Simulation summary

I adatom on Si-terminated Mo<sub>3</sub>Si(110) by RPBE//rev-vdW-DF2 (remark: the same calculation in rev-vdW-DF2 missed its lab check) => adsorption energy (negative if bound) -2.02 eV, formation energy (against HI(g) and H2(g)) -0.99 eV